Ti at the [-111] Σ13 (431) symmetric tilt grain boundary in bcc Mo, most stable site, one solute atom per 1.01 nm² / r2SCAN meta-GGA / shortest Ti-Mo distance from the solute: 2.72 angstrom / atoms-in-molecules (AIM) charge of the Ti solute atom: 1.24 e / Hirshfeld magnetic moment of the titanium solute: 0.00 μB / Voronoi volume of the Ti solute: 18.1 Å^3